Simulation summary

We ran r2SCAN on CrMn2SnN in #123 and found that its elastic tensor component C11 is 187 GPa, its elastic tensor component C12 is 61.1 GPa, its elastic tensor component C13 is 49.0 GPa, its elastic tensor component C33 is 197 GPa, its elastic tensor component C44 is 54.4 GPa and its elastic tensor component C66 is 68.2 GPa.
We ran r2SCAN on LaRuGeSi in #11 and found that its elastic tensor component C11 is 225 GPa, its elastic tensor component C12 is 95.4 GPa, its elastic tensor component C13 is 64.3 GPa, its elastic tensor component C22 is 166 GPa, its elastic tensor component C23 is 72.7 GPa and its elastic tensor component C33 is 219 GPa.
When C24H30O18P6Tb2 in P-1 is calculated with r²SCAN+rVV10, the elastic tensor component C45 is 4.7 GPa, the elastic tensor component C46 is -1.1 GPa and the elastic tensor component C56 is 1.5 GPa.
We ran r²SCAN+U on Fe2OF3 in #74 and found that its elastic tensor component C11 is 234 GPa, its elastic tensor component C12 is 110 GPa, its elastic tensor component C13 is 98.9 GPa, its elastic tensor component C22 is 219 GPa, its elastic tensor component C23 is 54.0 GPa and its elastic tensor component C33 is 225 GPa.
When Yb(SeO3)F in P21/c is calculated with r2SCAN, the elastic tensor component C11 is 222 GPa, the elastic tensor component C12 is 34.2 GPa, the elastic tensor component C13 is 35.0 GPa, the elastic tensor component C22 is 113 GPa, the elastic tensor component C23 is 33.5 GPa and the elastic tensor component C33 is 143 GPa.
We ran r2SCAN on Zr2Nb4Al3C3 in #15 and found that its elastic tensor component C46 is -0.1 GPa.
We ran r2SCAN on YScIr2Ge4 in #71 and found that its elastic tensor component C11 is 199 GPa, its elastic tensor component C12 is 69.2 GPa, its elastic tensor component C13 is 112 GPa, its elastic tensor component C22 is 284 GPa, its elastic tensor component C23 is 99.8 GPa and its elastic tensor component C33 is 203 GPa.
When CoSbSe in #31 is calculated with r2SCAN, the elastic tensor component C44 is 99.7 GPa, the elastic tensor component C55 is 61.4 GPa and the elastic tensor component C66 is 86.1 GPa.
We ran r²SCAN+rVV10 on Ca2Bi10O17 in #1 and found that its elastic tensor component C45 is 0.0 GPa, its elastic tensor component C46 is 0.8 GPa and its elastic tensor component C56 is 2.1 GPa.
We ran r2SCAN on CsUNbO6 in #14 and found that its elastic tensor component C44 is 36.4 GPa, its elastic tensor component C55 is 12.9 GPa, its elastic tensor component C66 is 12.2 GPa, its elastic tensor component C15 is -3.1 GPa, its elastic tensor component C25 is -9.5 GPa and its elastic tensor component C35 is -20.1 GPa.
We ran r2SCAN on Zr6C3ON2 in C2/m and found that its elastic tensor component C11 is 479 GPa, its elastic tensor component C12 is 112 GPa, its elastic tensor component C13 is 117 GPa, its elastic tensor component C22 is 460 GPa, its elastic tensor component C23 is 144 GPa and its elastic tensor component C33 is 441 GPa.
We ran r2SCAN on Mg8Zn2Al in Immm and found that its elastic tensor component C44 is 31.6 GPa, its elastic tensor component C55 is 17.8 GPa and its elastic tensor component C66 is 36.8 GPa.
When K3AgS2 in #167 is calculated with r²SCAN+rVV10, the elastic tensor component C11 is 30.8 GPa, the elastic tensor component C12 is 16.7 GPa, the elastic tensor component C13 is 16.4 GPa, the elastic tensor component C33 is 51.6 GPa, the elastic tensor component C44 is 10.1 GPa and the elastic tensor component C14 is 1.1 GPa.
We ran r²SCAN+U on AlCrV2O6 in #146 and found that its elastic tensor component C15 is 23.4 GPa.
We ran r²SCAN+rVV10 on Ag2CdSnS4 in Pc and found that its elastic tensor component C46 is 0.4 GPa.
When Cu2CdGeSe3S in Cm is calculated with r2SCAN, the elastic tensor component C44 is 35.5 GPa, the elastic tensor component C55 is 36.0 GPa, the elastic tensor component C66 is 16.1 GPa, the elastic tensor component C15 is -0.8 GPa, the elastic tensor component C25 is 0.4 GPa and the elastic tensor component C35 is -0.9 GPa.
We ran r2SCAN on CaWON2 in #1 and found that its elastic tensor component C11 is 326 GPa, its elastic tensor component C12 is 123 GPa, its elastic tensor component C13 is 89.4 GPa, its elastic tensor component C22 is 296 GPa, its elastic tensor component C23 is 77.3 GPa and its elastic tensor component C33 is 260 GPa.
When ScGa2MoO6 in #15 is calculated with r²SCAN+U, the elastic tensor component C11 is 225 GPa, the elastic tensor component C12 is 135 GPa, the elastic tensor component C13 is 120 GPa, the elastic tensor component C22 is 249 GPa, the elastic tensor component C23 is 131 GPa and the elastic tensor component C33 is 296 GPa.
We ran r2SCAN on Li2SrThF8 in #82 and found that its elastic tensor component C16 is 10.8 GPa.
When CuMgP2O7 in #2 is calculated with r2SCAN, the elastic tensor component C44 is 50.9 GPa, the elastic tensor component C55 is 82.8 GPa, the elastic tensor component C66 is 80.1 GPa, the elastic tensor component C14 is -5.5 GPa, the elastic tensor component C15 is 37.2 GPa and the elastic tensor component C16 is -9.2 GPa.
We ran r²SCAN+rVV10 on C5H10N7NaO2 in #2 and found that its elastic tensor component C24 is -7.6 GPa, its elastic tensor component C25 is -0.7 GPa, its elastic tensor component C26 is -4.2 GPa, its elastic tensor component C34 is -11.2 GPa, its elastic tensor component C35 is -0.2 GPa and its elastic tensor component C36 is -0.4 GPa.
We ran r2SCAN on Ag3Zn4Al2 in C2/m and found that its elastic tensor component C11 is 145 GPa, its elastic tensor component C12 is 83.8 GPa, its elastic tensor component C13 is 63.0 GPa, its elastic tensor component C22 is 116 GPa, its elastic tensor component C23 is 92.1 GPa and its elastic tensor component C33 is 141 GPa.
We ran r2SCAN on Sr2Zn3Ga in #8 and found that its elastic tensor component C11 is 62.2 GPa, its elastic tensor component C12 is 28.8 GPa, its elastic tensor component C13 is 18.7 GPa, its elastic tensor component C22 is 95.3 GPa, its elastic tensor component C23 is 27.1 GPa and its elastic tensor component C33 is 64.0 GPa.
When C11H14BrKN4O2Pt in #12 is calculated with r²SCAN+rVV10 (remark: elastically unstable), the elastic tensor component C46 is 2.1 GPa.
We ran r2SCAN on ErMoO4Cl in #12 and found that its elastic tensor component C11 is 161 GPa, its elastic tensor component C12 is 46.4 GPa, its elastic tensor component C13 is 70.9 GPa, its elastic tensor component C22 is 169 GPa, its elastic tensor component C23 is 29.1 GPa and its elastic tensor component C33 is 132 GPa.
When C14H14CdO8 in #2 is calculated with r²SCAN+rVV10, the elastic tensor component C44 is 21.9 GPa, the elastic tensor component C55 is 14.6 GPa, the elastic tensor component C66 is 7.4 GPa, the elastic tensor component C14 is -5.9 GPa, the elastic tensor component C15 is 5.1 GPa and the elastic tensor component C16 is -6.1 GPa.
When PtIn in #12 is calculated with r2SCAN, the elastic tensor component C11 is 188 GPa, the elastic tensor component C12 is 124 GPa, the elastic tensor component C13 is 109 GPa, the elastic tensor component C22 is 217 GPa, the elastic tensor component C23 is 120 GPa and the elastic tensor component C33 is 222 GPa.
We ran r2SCAN on CaZnGeO4 in #63 and found that its elastic tensor component C44 is 15.7 GPa, its elastic tensor component C55 is 34.8 GPa and its elastic tensor component C66 is 28.7 GPa.
When SrPd2Al3 in #63 is calculated with r2SCAN, the elastic tensor component C44 is 54.9 GPa, the elastic tensor component C55 is 38.7 GPa and the elastic tensor component C66 is 36.2 GPa.
We ran r2SCAN on SrAgP3O9 in P-1 and found that its elastic tensor component C45 is 1.6 GPa, its elastic tensor component C46 is 1.7 GPa and its elastic tensor component C56 is 1.7 GPa.
When EuC2O2N2 in #161 is calculated with r2SCAN, the elastic tensor component C11 is 136 GPa, the elastic tensor component C12 is 87.8 GPa, the elastic tensor component C13 is 26.5 GPa, the elastic tensor component C33 is 67.5 GPa, the elastic tensor component C44 is 5.1 GPa and the elastic tensor component C14 is -7.6 GPa.
When ZnSb2 in #96 is calculated with r²SCAN+rVV10, the elastic tensor component C11 is 73.7 GPa, the elastic tensor component C12 is 39.0 GPa, the elastic tensor component C13 is 31.8 GPa, the elastic tensor component C33 is 71.1 GPa, the elastic tensor component C44 is 25.5 GPa and the elastic tensor component C66 is 36.3 GPa.